Compound & Symmetry & System & Functional & Remark & Result \\
\hline
baddeleyite-type hafnium oxide & - & complex formed by W incorporated on the Hf sublattice and Sn incorporated on the Hf sublattice, charge -2, spin 1, about C1 symmetry, nucleus: W with 7 O at 1.97 to 2.21 Å, part of the defect and with the most spin & DD-PBE0 on HSE06 geometries & - & net unpaired spin inside the atomic Voronoi polyhedron 1.479 electrons \\
diamond-cubic Ge & Fd-3m & S on Ge's site next to a vacancy of Ge, net spin 1 μB at charge -1 and 0 μB at charge -2 & HISS & such barriers missed their lab check, and real ones can be far lower & classical barrier to electron trapping by the defect in charge state -1, from configuration-coordinate curves 0.08 eV; Marcus barrier for electron capture in charge state -1 0.13 eV; ΔE$_b$ for h⁺ capture (Marcus), initial charge state -2 0.52 eV \\
amorphous SiO_x network with stoichiometry x = 1.5 (represented by Si$_{44}$O$_{66}$) & - & one HF molecule, at one cell's bottleneck, in a ring of 7 Si and 5 O atoms, centred 2.05 Å from the nearest atom of the undisturbed glass, closest contact H to O 1.43 Å & r²SCAN+rVV10 & not checked against measurements; the glass is a bond-switching model & permeation barrier (highest point on the lowest-barrier path through the glass, relative to the free gas) 0.18 eV; diffusion activation energy E$_D$ (maximum along the most favourable pathway through the glass, measured from the most stable site) 0.77 eV; zero-point energy correction to the permeation barrier 0.08 eV \\
α-cristobalite SiO2(101) with 4.9 single silanols per nm² & - & band of the skeletal bend at C bonded to three C and N (mixed with the skeletal bend at Mo bonded to three N and O; rock of CH3 bonded to C; one mode per cell) at the reacting site after the step O-H* + Mo(NtBu)2(NMe2)2 → O-Mo(NtBu)2(NMe2)* + HNMe2, 1.6 nm² cell & r²SCAN+rVV10 & the product may have lower forms & contribution of the assigned motion to the band 44 % \\
gaseous VH(NHMe)2 & - & name: hydridobis(methylamido)vanadium & ωB97M-V//ωB97X-D3(BJ) & not checked against measurements & adiabatic ionisation energy 7.03 eV \\
one H$_2$O molecule on free-standing graphene with an N_4V_2 defect (a divacancy whose 4 rim atoms are N) & - & - & HSE06-D3(BJ) on r²SCAN+rVV10 geometries & r2SCAN+rVV10 missed its lab check on the few such cases measured; one such state, which may not be the lowest & dissociative adsorption energy E$_{ads}$,diss, referenced to the gas-phase molecule -0.032 eV \\
MFM capacitor at 0 V (ferroelectric: tetragonal P4mm PbTiO$_3$ (001), both electrodes: Rh (001)) & - & 16 cation planes, lower termination TiO$_2$, upper termination PbO, face-centered cubic Rh epitaxially strained to the film, no intermixing, single domain, P away from the lower interface & HSE06 band edges on the r²SCAN+rVV10 line-up & this method missed its lab check & electron barrier height for polarization directed away from the interface 1.38 eV; electron Schottky barrier height with polarization pointing toward the interface 1.36 eV; hole barrier Φ$_h$ at the interface with negative bound polarization charge 1.56 eV; hole barrier height for polarization directed toward the interface 1.57 eV \\
In-Ga-O in the amorphous phase (In:Ga at. ratio 1:5) & - & Ga atom (with a share of the trapped electrons; neighbours O at 1.89, 1.90 and 2.03 Å; nearest metal In at 2.62 Å; 2.48 Å from the defect) at interstitial H (charge -1; as a hydroxyl; nearest metals Ga at 2.5 Å, Ga at 2.5 Å, Ga at 2.6 Å, Ga at 2.6 Å and Ga at 3.0 Å) & r²SCAN ΔSCF & not checked against measurements; a learned potential made the glass; metals trap two of the electrons, and in HSE06 such forms are almost never as stable as charge +1; without the cell's charged background, about 0.2 eV higher per unit of positive charge & Ga 2p XPS binding energy shift vs. the mean over Ga atoms in the defect-free film -0.57 eV \\
reaction Al(CH3)* → Al* + CH3* on Al-terminated Al3Ta(110) precovered with 17.2 Al per nm² & - & surface cell area 1.4 nm² & optB88-vdW//rev-vdW-DF2 & this method puts whole depositions too far uphill; the surface itself rearranges & energy change of the surface reaction, each species adsorbed on its own 0.38 eV \\
CH$_3$CH$_2$OH* → CH$_2$CH$_2$OH* + H* on acac-precovered Ir(111) (3.1 acac/nm²) & - & 1.61 nm² cell, acac: acetylacetonate & harmonic transition-state theory on optB88-vdW//rev-vdW-DF2 & the same calculation in rev-vdW-DF2 missed its lab check on clean surfaces' barriers; the layer has a lower arrangement that the search missed; the layer rearranges into a higher form than its reference, and a lower one may exist; the search may have missed a lower arrangement of the layer & log10(k$_f$/s⁻¹) at 200 °C 0.8; log10(k$_f$/s⁻¹) at 300 °C 2.8; log10(k$_f$/s⁻¹) at 400 °C 4.2; log₁₀ of the reaction probability per gas-surface collision at 300 °C, without blocking by the layer -11.6 \\
reactant complex of the gas-phase protolysis NiCp2 + CH3SH → Ni(CH3S)Cp + CpH & - & multiplicity = 3 & ωB97X-D3(BJ) & - & entropy relative to the separated reactants at 298 K and 1 bar -122.2 J/(mol K); net charge of the first reactant fragment from Hirshfeld population analysis 0.00 e; spin density summed over the first reactant's atoms 2.00 \\
amorphous oxide with a metal composition of In:Ga:Zn = 5:1:6 & - & O atom (bonded to 2 In and 2 Zn; 3.24 Å from the defect) at interstitial H (charge -1; as H on metal; nearest metals Zn at 1.6 Å, In at 2.0 Å, Zn at 2.4 Å, Zn at 2.6 Å and Zn at 3.2 Å) & LAK on r²SCAN geometries & such values missed their lab check; a learned potential made the glass; usually not the lowest form at this charge; includes a lasting rearrangement of the glass & ¹⁷O C_Q -1.93 MHz \\
H$_3$O⁺-mediated In–As bond hydrolysis in In(OH)$_2$(H$_2$O)–AsH$_2$ (InAs cluster model) in aqueous solution & - & with 3 extra water molecules treated explicitly, 1 mol L⁻¹ etchant, via hydrolysis & r²SCAN-D4/SMD//B3LYP-D4 & this method missed its lab check; includes the metal's uptake of water; the metal may hold too few waters & free energy of the first TS referenced to the isolated reactants, 3 H transferred, T = 25 °C 43.1 kJ mol⁻¹; free energy ΔG of the uncleaved intermediate (no group other than water added to the metal) measured from the separate reactants at 25 °C -5.0 kJ mol⁻¹; ΔG of TS2 vs. separated reactants (In–As cleavage, 25 °C) 17.4 kJ mol⁻¹; ΔG$_{PC}$ relative to isolated reactants (T = 25 °C) 2.8 kJ mol⁻¹ \\
amorphous In-Ga-Zn oxide (In:Ga:Zn = 1:1:2) & - & O atom (bonded to 1 In, 1 Ga and 1 Zn; 3.33 Å from the defect) at an O vacancy holding one H (charge -1; as H on metal; the missing O was bonded to 1 In, 1 Ga and 2 Zn; nearest metals In at 1.7 Å, Zn at 2.1 Å, Zn at 2.2 Å, Ga at 2.6 Å and Ga at 3.5 Å) & LAK on r²SCAN geometries & such values missed their lab check; a learned potential made the glass; metals trap two of the electrons, and in HSE06 such forms are almost never as stable as charge +1 & ¹⁷O C_Q -3.08 MHz \\
In-Ga-O in the amorphous phase (In:Ga at. ratio 2:1) & - & O atom (bonded to 3 In and 1 Ga at 1.85 to 2.33 Å), pristine, quenched model 6 & r²SCAN & such values missed their lab check; a learned potential made the glass; the sign means little, as η is near 1 & ¹⁷O C_Q -3.23 MHz; quadrupole asymmetry parameter η 0.94 \\
anatase TiO2 (I41/amd) with Cl on 0.781% of the O sites (4.6×10²⁰ cm⁻³) & - & periodic array of neutral dopants, at the undoped r2SCAN lattice, site symmetry m, no spin-orbit coupling & r²SCAN & not checked against measurements; another form is close in energy, and other methods may prefer it & valence-band shift ΔE$_v$ relative to the undoped crystal, aligned at the host cores -0.025 eV; spectral weight P$_{Km}$(k) of the valence band edge state 96 %; Cl character at the top of the valence band 0.4 %; ΔE$_C$ on doping (host-core aligned) 0.027 eV; CBM spectral weight 97 %; Cl-projected weight of the conduction-band edge 0.1 % \\